formula	symmetry	method	heat of formation [eV/atom]
ordered Ge1.5Sn1.5C2	No. 160	DFT (PBEsol)	0.9